{"compound": "oxidation of the Si–Ge bond in the SiGe cluster model Si(OH)3-GeH3 by H2SO5 in aqueous solution", "system": "+3 explicit H2O, [preassociated etchant] = 1 M, stepwise oxidation", "method": "ωB97M-V/SMD//B3LYP-D4", "remark": "this method missed its lab check; ωB97M-V's barriers for Ge and SiGe are far above those from measured etch rates", "ΔG‡(25 °C, largest rise from reactants or any earlier minimum) [kJ mol⁻¹]": 84.2, "common logarithm of the transition-state theory (TST) rate per bond per second with 1 molar pre-associated etchant at 25 °C": -2.0}
{"compound": "ordered Mg0.25Zn0.75Se", "space_group": "No. 215", "system": "Ca_Zn, alloy with ordered site occupancies", "method": "DD-RSH-CAM", "nearest-neighbour Ca–Se distance, charge state +2 [Å]": 2.76, "Ca dopant offset from the lattice site at q = +2 [Å]": 1.85, "nearest-neighbour Ca–Se distance, charge state 0 [Å]": 2.74, "Ca dopant offset from the lattice site at q = 0 [Å]": 0.02}
{"compound": "adsorbate-free MgO(100)", "system": "reaction MgCl2* + PEt3(g) → MgCl2(PEt3)* at a top Mg atom (originally bonded to 5 O), surface unit cell of 1.41 nm²", "method": "HSE06-D3(BJ)//r2SCAN+rVV10", "remark": "not checked against measurements; a state may be metastable", "reaction energy of the ligand's uptake [eV]": -1.27}
{"compound": "chlorinated α-Al2O3(0001) (5.1 nm⁻² terminal Cl, 5.1 nm⁻² bridging OH)", "system": "reaction O-H* + TiCl4 → O-TiCl3* + HCl (first ligand exchange), 1.37 nm² surface cell", "method": "RPBE//r2SCAN+rVV10", "remark": "not checked against measurements", "E(pre-reaction complex) − E(surface) − E(gas-phase reactant) [eV]": 0.12, "reaction energy after byproduct desorption, relative to the separated reactants [eV]": 3.03, "reaction energy at the best site found, after byproduct desorption and relative to the separated reactants [eV]": 3.24, "relative energy of the adsorbed product state before desorption (separated reactants = 0) [eV]": 3.07, "desorption energy of the gas-phase product [eV]": -0.04}
{"compound": "reaction HfH(cyclo[CCHCHCHCH])Cp(NH)* → HfHCp(NH)* + cyclo[CCHCHCHCH]* on Hf/N-terminated HfN(100)", "method": "optB88-vdW//rev-vdW-DF2", "remark": "this method puts whole depositions too far uphill", "ΔE_rxn (species adsorbed separately) [eV]": 0.67}
{"compound": "a single Al adatom on Rh(100)", "method": "RPBE", "remark": "the same calculation in r2SCAN+rVV10 missed its lab check on metal adatoms", "E_b of the adatom relative to the free atom (negative = bound) [eV]": -4.635}
{"compound": "polar orthorhombic (Pca21) HfO2 with Sr on 3.12% of the cation sites and Nb on 6.25% of the cation sites", "system": "stress-free, one quasi-random Hf29Nb2SrO64 cell, uniform polarization reversal with the polar and spacer layers swapping roles", "method": "HSE06 on r2SCAN+rVV10 geometries", "remark": "another path to the same state is lower", "theoretical band gap (at the transition state) [eV]": 5.0}
{"compound": "Mo(100) + 15.2 H/nm² (adsorbed on the bare surface)", "system": "surface unit cell of 0.79 nm²", "method": "RPBE//r2SCAN+rVV10", "remark": "r2SCAN+rVV10 missed its lab check on level shifts; r2SCAN+rVV10's magnetism here may be an artefact", "work function [eV]": 4.72, "ΔWF vs. unmodified surface [eV]": 0.81}
{"compound": "Ru(0001) with no preadsorbed species", "system": "band of the skeletal bend at CH bonded to two C and N (mixed with the skeletal bend at N bonded to two C and Ru; rock of CH3 bonded to C; the 3rd highest in wavenumber of 3 such; one mode per cell) at the reacting site after the step SiH3(NiPr2) → SiH3* + NiPr2*, 1.0 nm² supercell", "method": "rev-vdW-DF2", "remark": "not checked against measurements; the product may have lower forms", "surface-normal component of the infrared intensity per cell [km/mol]": 0.0}
{"compound": "adsorption structure of HCOOH on bare, non-hydroxylated m-HfO2(001)", "system": "coverage 0.95 per nm², reacted: split into CHO2 (on Hf) and H (on O), 1 O-H bond opened", "method": "r2SCAN+rVV10", "remark": "the surface is metastable, as it has a lower form; other products may be lower", "energy of reactive adsorption from the gas phase, negative for exothermic adsorption [eV]": -3.48}
{"compound": "cobalt", "space_group": "No. 225", "system": "under [110] uniaxial tensile stress", "method": "PBEsol", "remark": "past the first instability in PBEsol", "lowest phonon frequency at 6.2% tensile strain (small-supercell wavevectors, translational modes excluded, negative if imaginary) [THz]": -1.55, "lowest phonon frequency at 7.5% tensile strain (small-supercell wavevectors, translational modes excluded, negative if imaginary) [THz]": -2.55}
{"compound": "SiO2(101) (α-cristobalite, 4.9 single silanols/nm²)", "system": "reaction O-Si(SiCl3)Cl2* + H2O → O-SiCl2(OH)* + SiHCl3 (co-reactant's ligand exchange; following O-H* + Si2Cl6 → O-Si(SiCl3)Cl2* + HCl; the grafted Si is bonded to one O of the surface; SiCl3 = trichlorosilyl), 1.63 nm² surface cell", "method": "transition-state theory on r2SCAN+rVV10", "remark": "this method missed its lab check on barriers; a higher saddle may lie on the way; other bonds change too", "decadic logarithm of the rate of passage over the barrier (s⁻¹ per empty site) starting from gas at 1 Torr and 100 °C": -13.1, "decadic logarithm of the rate of passage over the barrier (s⁻¹ per empty site) starting from gas at 1 Torr and 200 °C": -10.0, "decadic logarithm of the rate of passage over the barrier (s⁻¹ per empty site) starting from gas at 1 Torr and 300 °C": -7.9, "decadic logarithm of the rate of passage over the barrier (s⁻¹ per empty site) starting from gas at 1 Torr and 400 °C": -6.5, "decadic logarithm of the unimolecular rate constant (s⁻¹) for reaction of the adsorbed complex at 100 °C": -10.8, "decadic logarithm of the unimolecular rate constant (s⁻¹) for reaction of the adsorbed complex at 200 °C": -5.9}
{"compound": "zinc-blende ZnS", "space_group": "F-43m", "system": "interstitial Ag, in the lowest form on its migration path", "method": "r2SCAN", "remark": "a rival form or path lies close; not checked against measurements", "relaxation volume (charge state +1, electron reservoir at the VBM) [Å³]": 20.0, "relaxation volume (charge state +1, electron reservoir at the CBM) [Å³]": 29.4}
{"compound": "aqueous Si–N bond breaking in Si(NH2)(OH)2–NH2 (model cluster for silicon nitride) by the HO2⁻ ion without breaking its O–O bond", "system": "3 extra explicit H2O, [etchant] = 1 M, second alternative to the lowest path found, associative", "method": "ωB97M-V/SMD//B3LYP-D4", "remark": "this method missed its lab check; ωB97M-V's Si-N barriers are far below those from measured etch rates", "ΔG‡(25 °C, largest rise from reactants or any earlier minimum) [kJ mol⁻¹]": 50.1}
{"compound": "an As vacancy with added 2 F near the interface of Al2O3 on As-terminated GaAs(001)", "system": "0.7 Å into the GaAs from interface 1, the upper As-terminated (001) face of GaAs against Al2O3", "method": "HSE06", "remark": "one site in one model; includes a wider rearrangement of the stack; the defect moves or rebonds away from this site; not checked against measurements", "passivation reaction energy E_r (products minus reactants) using F2 molecules as the reference, with the Fermi level halfway between the GaAs band edges [eV]": -10.32, "passivation reaction energy (negative if exothermic) from 2 HF, releasing H2 (Fermi level at mid-gap of GaAs) [eV]": -4.51}
{"compound": "amorphous 10:1:1 indium-gallium-zinc oxide", "system": "In atom (with a share of the trapped electrons; neighbours O at 2.16, 2.18 and 2.19 Å; nearest metal In at 3.20 Å; 1.82 Å from the defect) at an O vacancy (charge 0; the missing O was bonded to 4 In; nearest metals In at 1.8 Å, In at 2.0 Å, In at 2.4 Å, In at 2.7 Å and In at 3.9 Å)", "method": "r2SCAN ΔSCF", "remark": "not checked against measurements; a learned potential made the glass", "In 3d BE shift vs. mean In BE of the defect-free film [eV]": -0.28}
{"compound": "bare W(110)", "system": "band of the bend of CH bonded to two C and W (mixed with the C-C stretch of CH bonded to two C and W; the 7th highest in wavenumber of 7 such; 3 modes per cell) at the reacting site after the step aniline → NHPh* + H* (aniline dissociates at a bond to H), 1.1 nm² cell", "method": "r2SCAN+rVV10", "remark": "such values missed their lab check in r2SCAN+rVV10; the product may have lower forms", "intensity-weighted average harmonic wavenumber [cm⁻¹]": 715}
{"compound": "gaseous NbCl5(OMe2)", "system": "name: pentachloro(dimethyl ether)niobium", "method": "G0W0@ωB97X-D3(BJ)//ωB97X-D3(BJ)", "remark": "not checked against measurements", "electron binding energy of occupied level 1, numbered downward from the highest with degenerate levels taken together [eV]": 10.6, "electron binding energy of occupied level 2, numbered downward from the highest with degenerate levels taken together [eV]": 11.2, "electron binding energy of occupied level 3, numbered downward from the highest with degenerate levels taken together [eV]": 11.2, "electron binding energy of occupied level 4, numbered downward from the highest with degenerate levels taken together [eV]": 11.7, "electron binding energy of occupied level 5, numbered downward from the highest with degenerate levels taken together [eV]": 11.8, "electron binding energy of occupied level 6, numbered downward from the highest with degenerate levels taken together [eV]": 12.6}
{"compound": "Zn-Zr co-doped wurtzite AlN with 8.33% Zn and 8.33% Zr on the cation sites", "system": "(0001) film under -1% biaxial strain, one quasirandom Al40Zn4Zr4N48 supercell, lowest of the unconstrained polarization-reversal paths found, 48 f.u. reversed", "method": "r2SCAN", "remark": "not checked against measurements", "energy barrier for polarization reversal [meV per formula unit]": 83.3}
{"compound": "the aqueous cleavage of the Si-O bond of Si(OH)2F-OSiH3 (a cluster model of SiO2) by HF2⁻", "system": "2 further explicit waters, etchant at 1 mol/L, associative path", "method": "ωB97M-V/SMD//B3LYP-D4", "remark": "this method missed its lab check; the vibrations don't confirm a saddle", "ΔE(TS2, H transfer) relative to separated reactants [kJ mol⁻¹]": -43.7}
{"compound": "lone aluminum adatom at a B step on Al(111) whose edge has germanium in every second site", "method": "PBEsol", "remark": "the same calculation in r2SCAN+rVV10 missed its lab check on metal adatoms; the adatom is metastable, as it's lower once it enters or rearranges the surface; the added element's arrangement is assumed", "adsorption energy at the step foot, relative to the free atom (negative = bound) [eV]": -3.444}
{"compound": "quartz-type germania", "system": "Al_Ge-Si_Ge pair, charge -1, C1 symmetry, local vibrational mode: the 6th highest of 11, in a phonon gap", "method": "r2SCAN", "remark": "may lie within the host's longitudinal optical band", "kinetic energy distribution (KED) fraction for the Si atom in the defect": 0.27, "kinetic energy distribution (KED) fraction for the more strongly contributing of 2 O atoms located 1.64 Å from the defect Si": 0.18, "fraction of the mode's kinetic energy on an O atom 1.64 Å from the defect's Si (smaller fraction of 2 such atoms)": 0.10, "kinetic energy distribution (KED) fraction for the Al atom in the defect": 0.10, "kinetic energy fraction of the mode localized on a Ge atom near the defect": 0.09, "kinetic energy distribution (KED) fraction for the more strongly contributing of 2 O atoms located 1.75 Å from the defect Al": 0.04}
{"compound": "the transition state of the gas-phase reaction Ru(C2H5)Cp(CO)2 + Si(OH)3(Si(OH)3) → Ru(Si(OH)3)(C2H5)(CO)2 + Si(OH)3(cyclo[CHCHCHCHCH])", "system": "singlet path, step 2 of 2; second reactant: a molecular model of an oxygen vacancy, which is an Si-Si bond; surface modeled: silica", "method": "ωB97X-D3(BJ)", "r(Ru–C) of the scissile bond [Å]": 2.24, "bond order (Mayer) of the Ru–C bond broken on going from reactants to products": 1.05, "scissile Si–Si bond distance [Å]": 3.28, "Mayer bond order of the Si-Si bond cleaved in the reaction": 0.05, "Ru-Si internuclear distance for the bond formed in going from reactants to products [Å]": 2.40, "Mayer bond order for the ruthenium–silicon bond established in the course of the reaction": 0.84}
{"compound": "In-Ga-O in the amorphous phase (In:Ga at. ratio 3:1)", "system": "O atom (bonded to 4 In; 3.97 Å from the defect) at interstitial H (charge +1; as a hydroxyl; nearest metals Ga at 2.5 Å, In at 2.5 Å, Ga at 2.7 Å, In at 2.7 Å and Ga at 3.0 Å)", "method": "LAK on r2SCAN geometries", "remark": "such values missed their lab check; a learned potential made the glass; includes a lasting rearrangement of the glass", "¹⁷O NMR quadrupolar coupling parameter C_Q [MHz]": 2.18}
{"compound": "amorphous 2:3:1 indium-gallium-zinc oxide", "system": "In atom (bonded to 6 O; to 5 O without the defect; 3.38 Å from the defect) at an O vacancy (charge +2; the missing O was bonded to 2 In, 1 Ga and 1 Zn; nearest metals In at 2.3 Å, In at 2.6 Å, Zn at 2.7 Å, Ga at 2.7 Å and In at 3.4 Å)", "method": "HSE06 on r2SCAN geometries", "remark": "such values missed their lab check, which had only other elements; a learned potential made the glass", "C_Q(¹¹⁵In) [MHz]": 215}
{"compound": "the reaction Si2Cl6* → 2 SiCl3* on Si-terminated C54-TiSi2(111) precovered with 3.3 (Cp) per nm²", "system": "1.82 nm² cell", "method": "r2SCAN+rVV10//rev-vdW-DF2", "remark": "the same calculation in rev-vdW-DF2 missed its lab check on clean surfaces' barriers; only an estimate, as no saddle converged; the clean surface's cell may differ in width; the clean surface's value is doubtful; it binds differently on the clean surface", "E_TS(covered) − E_TS(clean), both relative to the gas phase [eV]": 1.34}
{"compound": "Rh(NH3)5(H2O)³⁺ (aq)", "system": "geometry: octahedral, multiplicity: 1", "method": "ωB97M-V/SMD//B3LYP-D4 with no outer waters", "HOMO eigenvalue [eV]": -11.217, "LUMO level (possibly a diffuse orbital) [eV]": 0.305, "solvation free energy (continuum model) [kJ mol⁻¹]": -1834.8, "μ about the COM [D]": 2.21}
{"compound": "C", "space_group": "Fd-3m", "system": "Sn on C's site next to a vacancy of C, charge 0, spin 1, about D3d symmetry, nucleus: C with 3 C at 1.51 Å and 1 Sn at 2.09 Å, with the most spin, mean of 6 alike", "method": "r2SCAN on HSE06 geometries", "atomic spin population (Voronoi partitioning) [electrons]": 0.235}
{"compound": "orthorhombic antipolar Hf0.5Zr0.5O2 (space group No. 61, Pbca) containing aluminum on 12.5% and molybdenum on 6.25% of its cation sites", "system": "zero pressure, one Hf13Zr13Al4Mo2O64 SQS", "method": "LDA", "remark": "not checked against measurements", "energy difference from the polar Pca2_1 phase, E − E(Pca2_1) [meV per formula unit]": 15.8}
{"compound": "the aqueous cleavage of the Si-O bond of Si(C6H5)(OH)2-OSiH3 (a cluster model of a low-k film or a silane's monolayer) by F⁻", "system": "3 further explicit waters, etchant at 1 mol/L, associative path", "method": "ωB97M-V/C-PCM//B3LYP-D4", "remark": "this method missed its lab check; the change with temperature is unreliable", "common logarithm of the transition-state theory (TST) rate per bond per second in 1 molar etchant at 80 °C": 2.8}
{"compound": "missing Al atom near the interface of an Al2O3 film on Al0.25Ga0.75N(0001)", "system": "4.1 Å deep in Al0.25Ga0.75N from interface 2, the N-polar (000-1) face of Al0.25Ga0.75N in contact with Al2O3, 4-fold N coordinated", "method": "HSE06", "remark": "one site in one model; the defect moves or rebonds away from this site; this method missed its lab check; includes rebonding", "ΔQ between the relaxed geometries of charge states +3 and 0 [amu^½ Å]": 11.8}
{"compound": "Al_Sc at the CSL interface between Al3Sc(111) and wurtzite AlN(000-1) with N termination of the AlN", "system": "most stable configuration, interfacial area of 1.16 nm² per antisite, 4:13 surface-cell matching, rotated 13.9°, strains of 3.2% and 3.2% applied to AlN", "method": "r2SCAN", "remark": "an idealized interface, with no sites tried inside the AlN", "Al antisite to nearest N separation [Å]": 1.94, "d_min(Al-Al) from the antisite atom [Å]": 2.55, "volume of the Voronoi polyhedron around the Al antisite atom [Å³]": 18.0}